formula	system	method	remark	result
Ta at the Mo(110)/bilayer graphene coincidence interface	solute coverage of one atom per 1.12 nm², surface unit cells matched 16:22, relative rotation 6.2°, -0.1% and -2.6% strain on graphene	r2SCAN+rVV10	not checked against measurements; an idealized interface, with no sites tried inside the graphene	free-surface segregation energy of a substitutional solute in molybdenum, segregated to the Mo fracture surface (negative if bound) -0.03 eV
Ge at the Σ19 (116)[1-10] symmetric tilt grain boundary in bcc Mo	areal solute density 1/0.61 nm⁻²	DFT (r2SCAN)	not checked against measurements	E_seg^FS (substitutional site in bulk Mo → most stable site on either fracture surface, negative = bound) -2.32 eV
Pd segregant at the N-terminated Mo(110)/TiN(111) coincidence interface	area per solute 0.98 nm², supercell with 14:13 surface cells, rotation angle 0.8°, in-plane strains in TiN of 0.2% and -2.7%	DFT (r2SCAN)	not checked against measurements; an idealized interface, with no sites tried inside the TiN; the fracture surfaces are metastable	free-surface segregation energy of a solute from a substitutional site in bulk Mo to the TiN fracture surface (negative if bound) -0.01 eV
W at the Mo/β-Si3N4 coincidence phase boundary, (110) plane of Mo against (0001) plane of β-Si3N4	area per solute 1.05 nm², supercell with 15:2 surface cells, rotation angle 19.5°, in-plane strains in Si3N4 of 3.6% and 1.5%	DFT (r2SCAN)	not checked against measurements; an idealized interface, with no sites tried inside the Si3N4; the fracture surfaces are metastable; the parted face has a broken bond, near which the guest sits; includes a transfer of charge that parted faces wouldn't have	free-surface segregation energy of a solute from a substitutional site in bulk Mo to the Si3N4 fracture surface (negative if bound) 0.27 eV